Computed values

We ran transition-state theory on r2SCAN+rVV10 on the reaction O-H* + RuCp2 → O-Ru(C5H5)* + CpH (RuCp2 = bis(cyclopentadienyl)ruthenium) on disordered RuO2 layer on Ru(0001), with 3.8 OH per nm² (a model of ruthenium's native oxide) (1.57 nm² cell, gas at 10 Pa) (remark: this method missed its lab check on sticking probabilities; one patch of a glass that a learned potential made) and found that its Arrhenius activation energy at 250 °C, relative to the adsorbed state is 1.48 eV, its lg(A/s⁻¹) for the forward reaction of the adsorbed reactant, T = 250 °C is 13.0, its decadic logarithm of the rate coefficient in s⁻¹ for reaction out of the adsorbed state at 250 °C is -1.3, its log kb (base 10, backward reaction, s⁻¹) at 250 °C is 5.0 and its log10 of the reaction probability per impingement at T = 250 °C is -8.4.

When the reaction O-H* + InMe3 → O-InMe2* + CH4 (InMe3 = trimethylindium) at a full inhibitor layer of aniline (bound by aniline + OH* → C6H6N* + H2O; 4.5 per nm²) on a-Al2O3 with a surface OH coverage of 7.2 per nm² (1.11 nm² cell, gas at 10 Pa) is calculated with transition-state theory on optB88-vdW//r2SCAN+rVV10 (remark: not checked against measurements; one patch of a glass that a learned potential made; the slab has a lower form; with estimated vibrations), the log10 of the site-normalised net rate (s⁻¹) at 150 °C, parallel reactions not considered is -15.1, the log10 of the site-normalised net rate (s⁻¹) at 250 °C, parallel reactions not considered is -12.8 and the log10 of the site-normalised net rate (s⁻¹) at 350 °C, parallel reactions not considered is -11.3.

We ran ωB97M-V//r2SCAN+rVV10 on the reaction Hf(NEtMe)4 → Hf(NEtMe)3* + NEtMe* (with further changes of bonds; Hf(NEtMe)4 = tetrakis(ethylmethylamido)hafnium) on hydroxylated monoclinic HfO2(-111), with 2.3 terminal OH and 2.3 bridging OH per nm² (1.31 nm² cell) (remark: r2SCAN+rVV10 missed its lab check on barriers; crowded by its periodic images) and found that its Ea from the adsorbed state is 0.75 eV and its ETS relative to the separated reactants is -2.02 eV.

When MoCl5 adsorbed on a full inhibitor layer of methanesulfonic acid (bound by MeSO3H → CH3SO3* + ½ H2; 5.6 per nm²), less one molecule per cell, on clean TiN(100) (1.78 nm² cell, gas at 10 Pa) is calculated with transition-state theory on rev-vdW-DF2//r2SCAN+rVV10 (remark: not checked against measurements; each molecule is taken to wait as the bound ion; the adsorbed precursor is ionized, so this holds only at about one per cell; with estimated vibrations), the log10 θ_mol,eq (fractional, non-reactive) at 400 °C is -5.6.

We ran transition-state theory on r2SCAN+rVV10 on tricarbonyl(trimethylenemethane)ruthenium adsorbed on W-terminated WC(0001), bare (0.88 nm² cell, gas at 10 Pa) (remark: not checked against measurements; the adsorbed molecule has a nearly broken bond) and found that its log10 θ_mol,eq (fractional, non-reactive) at 250 °C is 0.0.

When the reaction Ru(tmm)(CO)3 → Ru(tmm)(CO)2* + CO* (Ru(tmm)(CO)3 = tricarbonyl(trimethylenemethane)ruthenium) at a full inhibitor layer of pyridine (bound by pyridine → C5H4N* + ½ H2; 4.2 per nm²) on bare Pt(111) (1.67 nm² cell) is calculated with optB88-vdW//r2SCAN+rVV10 (remark: not checked against measurements), the final-state energy with products adsorbed, relative to reactants at infinite separation is -0.46 eV.

When the reaction O-H* + Hf(MeCp)2Me(OMe) → O-Hf(MeCp)2(OMe)* + CH4 (Hf(MeCp)2Me(OMe) = methoxo(methyl)bis(methylcyclopentadienyl)hafnium) on dried a-SiO2 with strained, exposed Si sites and 1.4 free OH/nm² (1.45 nm² cell, gas at 10 Pa) is calculated with transition-state theory on HSE06-D3(BJ)//r2SCAN+rVV10 (remark: r2SCAN+rVV10 missed its lab check on sticking probabilities; one patch of a glass that a learned potential made; the slab has a lower form; with estimated vibrations), the decadic logarithm of the rate coefficient in s⁻¹ for reaction out of the adsorbed state at 250 °C is -4.1.

We ran transition-state theory on rev-vdW-DF2//r2SCAN+rVV10 on the reaction Ru(tmm)(CO)3 → C7H5O3Ru* + H* (by C-H scission, on the surface's metal atoms; Ru(tmm)(CO)3 = tricarbonyl(trimethylenemethane)ruthenium) on 0.50 ML O/W(110) in the (2×1) phase (3-fold hollow sites) (1.13 nm² cell, gas at 10 Pa) (remark: this method missed its lab check on sticking probabilities; a lower, reacted state exists; a structure isn't fully relaxed; the saddle may be that of another motion) and found that its log kb (base 10, backward reaction, s⁻¹) at 250 °C is 2.2 and its log10 of the reaction probability per impingement at T = 250 °C is -7.4.

When tricarbonyl(1,3-cyclohexadiene)ruthenium adsorbed on a full inhibitor layer of 3-hexyne (bound by hexyne → C6H9* + ½ H2; 2.7 per nm²) on clean Cu(111) (1.48 nm² cell) is calculated with optB88-vdW//r2SCAN+rVV10 (remark: not checked against measurements), the molecular E_ads, negative for exothermic adsorption is -0.65 eV.

When bis(cyclopentadienyl)cobalt adsorbed on a full inhibitor layer of (dimethylamino)trimethylsilane (bound by SiMe3(NMe2) → SiC5H14N* + ½ H2; 1.9 per nm²) on clean Ru(0001) (1.57 nm² cell) is calculated with r2SCAN+rVV10 (remark: not checked against measurements), the molecular E_ads, negative for exothermic adsorption is -0.63 eV.

When H2 adsorbed on wurtzite CoO(0001) with 5.7 bridging OH per nm² (a model of cobalt's native oxide), carrying the product of Ru(EtCp)2 → C14H17Ru* + H* (by C-H scission, and then H2O leaves to the gas, taking the surface's OH with it) (1.40 nm² cell) is calculated with rev-vdW-DF2//r2SCAN+rVV10 (remark: not checked against measurements; the precursor's own reaction is doubtful; this method nearly closes the oxide's gap), the molecular E_ads, negative for exothermic adsorption is -0.10 eV.

When tricarbonyl(trimethylenemethane)ruthenium adsorbed on GaN(0001), with OH on three in four of the top Ga atoms and H2O on the rest (1.05 nm² cell) is calculated with transition-state theory on optB88-vdW//r2SCAN+rVV10 (remark: not checked against measurements; the polar slab has an unscreened field; the slab has a lower form), the molecular desorption activation energy from the local Arrhenius slope at 250 °C is 0.49 eV, the common logarithm of k_des in s⁻¹ for the molecularly adsorbed species leaving intact at 150 °C is 11.1, the common logarithm of k_des in s⁻¹ for the molecularly adsorbed species leaving intact at 250 °C is 12.2 and the common logarithm of k_des in s⁻¹ for the molecularly adsorbed species leaving intact at 350 °C is 13.0.

When (2,4-dimethylpentadienyl)(ethylcyclopentadienyl)ruthenium adsorbed on amorphous MoO3 with 4.1 × 10¹⁴ OH/cm² (model of Mo native oxide) (1.46 nm² cell) is calculated with rev-vdW-DF2//r2SCAN+rVV10 (remark: not checked against measurements; an electron probably moves on adsorption; its electronic state is in doubt; one patch of a glass that a learned potential made; the adsorbed molecule is an ion), the molecular E_ads, negative for exothermic adsorption is -1.33 eV.

When the reaction Si-H* + Hf(NEtMe)4 → Si-Hf(NEtMe)3* + HNEtMe (Hf(NEtMe)4 = tetrakis(ethylmethylamido)hafnium) on H-passivated Si(110) with a single H bonded to every outermost Si atom (1.25 nm² cell, gas at 10 Pa) is calculated with transition-state theory on r2SCAN+rVV10 (remark: this method missed its lab check on sticking probabilities; a higher saddle may lie on the way), the log10 of the reaction probability per impingement at T = 250 °C is -7.6.

When the reaction N-H* + Hf(NMe2)4 → N-Hf(NMe2)3* + HNMe2 (Hf(NMe2)4 = tetrakis(dimethylamido)hafnium) on β-Si3N4(0001) with 6.0 Si-H/nm² and 6.0 NH/nm² (1.50 nm² cell) is calculated with HSE06-D3(BJ)//r2SCAN+rVV10 (remark: not checked against measurements), the reaction energy from the separated reactants to the separated products is -0.55 eV and the annealed-surface reaction energy, separated reactants to separated products is -0.86 eV.

We ran transition-state theory on optB88-vdW//r2SCAN+rVV10 on the reaction MoF6 → MoF5* + F* on clean Ir(111) (1.02 nm² cell, gas at 10 Pa) (remark: r2SCAN+rVV10 missed its lab check on sticking probabilities; a higher saddle may lie on the way; the product is barely a minimum; the saddle may be that of another motion) and found that its log kb (base 10, backward reaction, s⁻¹) at 250 °C is 11.9.

When the reaction [C6H13S]* + MoCl5 → Cl* + [C6H13S]MoCl4* at a full inhibitor layer of hexanethiol (bound by HexSH → C6H13S* + ½ H2; 5.9 per nm²), less one molecule per cell, on clean Mo(110) (1.54 nm² cell, gas at 10 Pa) is calculated with transition-state theory on r2SCAN+rVV10 (remark: not checked against measurements; from a constrained structure, not a true saddle; the adsorbed precursor is ionized, so this holds only at about one per cell; the reference layer relaxed to a lower form; the top may be a constrained point on the way into the layer; with estimated vibrations), the lg(A/s⁻¹) for the forward reaction of the adsorbed reactant, T = 400 °C is 12.2 and the decadic logarithm of the rate coefficient in s⁻¹ for reaction out of the adsorbed state at 400 °C is 5.0.

We ran optB88-vdW//r2SCAN+rVV10 on the reaction O-H* + Ru(dmbd)(CO)3 → O-Ru(CO)3(dmbd·H)* (Ru(dmbd)(CO)3 = tricarbonyl(2,3-dimethylbutadiene)ruthenium) on a-InGaZnO4 with a surface OH coverage of 6.9 per nm² (1.16 nm² cell) (remark: not checked against measurements; one patch of a glass that a learned potential made; the slab has a lower form) and found that its final-state energy with products adsorbed, relative to reactants at infinite separation is 0.06 eV.

When the reaction O-H* + MoCl5 → O-MoCl4* + HCl at a full inhibitor layer of (dimethylamino)trimethylsilane (bound by SiMe3(NMe2) + H* → SiC3H9* + C2H7N; 2.3 per nm²), less one molecule per cell, on hydroxylated rutile SnO2(110), with 4.7 terminal OH and 4.7 bridging OH per nm² (1.29 nm² cell) is calculated with r2SCAN+rVV10 (remark: not checked against measurements; sensitive to the slab's thickness), the ETS relative to the separated reactants is -0.58 eV, the Ea from the adsorbed state is 0.85 eV, the shift of the transition-state energy by the inhibitor, inhibited less uninhibited surface, each at its best site is 0.61 eV, the final-state energy with products adsorbed, relative to reactants at infinite separation is -1.39 eV and the reaction energy from the separated reactants to the separated products is -1.15 eV.

When the reaction Ge-H* + Si3H8 → Ge-SiH(SiH3)2* + H2 on Si0.5Ge0.5(100)-2×1 surface with one hydrogen atom bonded to each end of every dimer (1.22 nm² cell) is calculated with r2SCAN+rVV10 (remark: one random arrangement of the alloy), the H-H separation at the saddle point (bond formed in the reaction) is 0.80 Å, the dTS(Si–Ge) of the bond formed in the reaction is 3.76 Å, the dTS(Ge–H) of the bond cleaved in the reaction is 2.35 Å, the dTS(Si–H) of the bond cleaved in the reaction is 2.09 Å, the lower bound on the imaginary frequency along the reaction coordinate at the transition state is 274 cm^-1 and the zero-point correction to the activation energy measured from the separated reactants is 0.00 eV.

When the reaction O-H* + HfCl4 → O-HfCl3* + HCl at a full inhibitor layer of (dimethylamino)trimethylsilane (bound by SiMe3(NMe2) + H* → SiC3H9* + C2H7N; 2.8 per nm²), less one molecule per cell, on wurtzite-phase ZnO(0001) hydroxylated to a coverage of 5.6 bridge-bonded OH per nm² (1.44 nm² cell, gas at 10 Pa) is calculated with transition-state theory on optB88-vdW//r2SCAN+rVV10 (remark: not checked against measurements; from a constrained structure, not a true saddle; the polar slab has an unscreened field; the products lie above the transition state; with estimated vibrations), the log10 of the site-normalised net rate (s⁻¹) at 150 °C, parallel reactions not considered is 0.3, the log10 of the site-normalised net rate (s⁻¹) at 250 °C, parallel reactions not considered is 3.2 and the log10 of the site-normalised net rate (s⁻¹) at 350 °C, parallel reactions not considered is 4.0.